DFT results

DFT (PBE) predicts that monoclinic TaNbMo2Ir4Si4 in Pm has a density of states within about 0.4 eV of the Fermi level of 0.510 states/eV per atom, a spin polarisation near the Fermi level of 2.69 % and a largest spin moment on one atom of 0.425 μB. r2SCAN meta-GGA gives Li8SO3 in Pm-3m a volume of 9.7 Å³/atom. DFT (PBE) predicts that a (001) film of manganese phosphide (about 9 Å thick, with arsenic in place of the outermost phosphorus) has a density of states within about 0.2 eV of the Fermi level of 0.707 states/eV per atom, a spin polarisation near the Fermi level of -13.48 % and a largest spin moment on one atom of 2.396 μB. DFT (PBEsol) gives hexagonal lithium antimonide in P63/mmc a lattice constant a of 4.654 Å, a lattice constant c of 8.278 Å, a density of 3.050 g/cm³, a mean distance to the nearest neighbour of 2.688 Å and a mean distance from Sb to its 11 nearest neighbours of 2.880 Å. Experiment gives it a = 4.71, c = 8.33 Å (DO18) and a density of 2.96 g/cm³ (α, Na3As type, high-temperature modification). r2SCAN+SOC predicts that orthorhombic platinum silicide has a density of states within about 0.4 eV of the Fermi level of 0.234 states/eV per atom. WC predicts that Ge incorporated on the Al sublattice (Ge_Al) in orthorhombic lead aluminate in Ama2 (site fraction 1/12) (remark: doubtful: it includes the strain energy of another functional's geometry) has a substitution energy of 5.36 eV. rigid-ion Morse (force field) predicts that BaSrTi2O6 in Cm (remark: doubtful) has a volume of 12.4 Å³/atom. PBE+D3(BJ) gives As substituting for Te in In3GaTeSe3 in P3m1 (1 in 4) a lattice constant a of 4.037 Å, a lattice constant c of 16.48 Å, a mean distance from the doped site to its 3 nearest neighbours of 2.454 Å and a change in volume per atom of -1.754 %. r2SCAN meta-GGA gives the (0001) surface of trigonal Te in P3121 (9.9 Å film) a work function of 4.64 eV. As measured, Te (A8, P3121) has a work function of 4.73 eV (thermionic). rev-vdW-DF2 gives orthorhombic ZrTiSi2 in Pmn21 a density of states within about 0.2 eV of the Fermi level of 0.294 states/eV per atom. r2SCAN meta-GGA gives a neutral Te-on-In antisite defect (Te_In) (6-fold site) in cubic In3Te4 in Fd-3m (supercell of 28 atoms) a density of states within about 0.4 eV of the Fermi level of 0.410 states/eV per atom. DFT (PBEsol) gives the (11-20) surface of TiSiC2 in P63mc (6.4 Å film) a mean distance to the nearest neighbour of 1.867 Å, a distance between the film's outermost nuclei of 5.050 Å and a shortest distance between two atoms of 1.800 Å. PW91 gives orthorhombic MoAl2(010) surface in Cmmm (18.2 Å thick layer) a work function of 4.40 eV. optB86b-vdW gives cubic MnCo(110) surface in Pm-3m (4.0 Å thick layer) a net moment of 1.89 μB/atom. HSE06@PBE predicts that a (010) film of lanthanum yttrium oxide (around 8 Å in thickness, indices relative to the ordered structure's axes) has an ionization energy of 5.42 eV. r2SCAN meta-GGA predicts that a neutral Sn vacancy (V_Sn) (site 2 of 3) in orthorhombic Sn5Ge11 in Pmm2 (supercell of 32 atoms) has a density of states within about 0.4 eV of the Fermi level of 0.224 states/eV per atom. r2SCAN meta-GGA predicts that Fe substituting for Co in NbMoCo4 in F-43m (25% Fe) has a density of states within about 0.4 eV of the Fermi level of 1.003 states/eV per atom, a spin polarisation near the Fermi level of -14.30 %, a net spin moment of the cell of 8.504 μB and a largest spin moment on one atom of 2.738 μB. DFT (PBEsol) predicts that a neutral P self-interstitial (P_i) in CuAu-ordered Ga2PAs in P-4m2 (supercell of 32 atoms) has a net spin moment of the cell of 0.926 μB and a largest spin moment on one atom of 0.126 μB. DFT (PBE) gives a sheet of Bi2InSbTe3Se3 an ionization energy of 5.44 eV. PET-OMat-S (machine-learned potential) predicts that orthorhombic Cd3CoSe2S2 in Amm2 has a volume of 25.8 Å³/atom. DFT (PBE) gives monoclinic HfMoAs4(010) surface in Cm (10.1 Å thick layer) a work function of 4.42 eV. rev-vdW-DF2 gives hexagonal close-packed osmium(10-10) surface (9.4 Å thick layer) a density of states within about 0.2 eV of the Fermi level of 0.964 states/eV per atom. DFT (PBE) gives a sheet of TiZrPTe2 a density of states within about 0.4 eV of the Fermi level of 0.441 states/eV per atom. DFT (PBE) predicts that orthorhombic W5Mo2(100) surface in Fmmm (4.8 Å thick layer) has a surface energy of 3.74 J/m2. r2SCAN meta-GGA predicts that Zn substituting for Ga (next to 3 N) in Ga6N3AsP2 in P31m (16.7% Zn) (remark: doubtful) has a density of states within about 0.4 eV of the Fermi level of 0.110 states/eV per atom. DFT (PBEsol) predicts that monoclinic Li6AsPO8 in Pm has a shear modulus (Hill average) of 39.30 GPa, a Young's modulus (Hill average) of 99.61 GPa, a highest zone-centre vibration of the computed cell of 996.4 cm⁻¹, an energy of mixing from Li3PO4 and Li3AsO4 in the Pmn21 structure of 2.033 meV/atom, a Poisson's ratio (Hill average) of 0.267 and a longitudinal speed of sound in a polycrystal of 6.599 km/s. DFT (PBEsol) gives a (010) film of CsRb (approximately 13 Å thick, indexed in the ordered unit cell, with Ba on the outermost Cs sites) a mean distance to the nearest neighbour of 4.690 Å, a height between the outermost atoms of 8.291 Å and a distance from a replaced site to the nearest atom of the rest of the film of 4.627 Å. PW91 gives rock salt hafnium mononitride(001) surface (9.1 Å thick layer) a work function of 2.30 eV. Experiment gives HfN (Fm-3m) a work function of 3.7 eV. DFT (PBEsol) gives Ru substituting for Ta in ferroelectric LiTaO3 in R3c (1 in 8) a lattice constant a of 5.131 Å, a lattice constant c of 13.72 Å, a mean distance from the doped site to its 6 nearest neighbours of 1.951 Å and a change in volume per atom of -0.897 %. r2SCAN+rVV10 gives orthorhombic Ba2Sr2IrRhO8 in Amm2 a density of states within about 0.4 eV of the Fermi level of 0.315 states/eV per atom, a spin polarisation near the Fermi level of -53.96 % and a largest spin moment on one atom of 0.883 μB. PBE+D2 predicts that MoOSe in P213 (remark: doubtful: the average over energy may be far from the value at the Fermi level itself, and can even change the other way) has a density of states within about 0.4 eV of the Fermi level of 0.865 states/eV per atom. DFT (PBE) gives a neutral O vacancy (V_O) (4-fold site) in orthorhombic sodium ferrate in Cmcm (supercell of 28 atoms) a net spin moment of the cell of 8 μB and a largest spin moment on one atom of 1.410 μB.